Calculated properties

Q: What does r2SCAN meta-GGA give for orthorhombic Mg5PbNb2Ir8 (Cmmm) (intermediate defect pair)?
A: The shortest Pb···Pb pair distance d_min is 4.436 Å.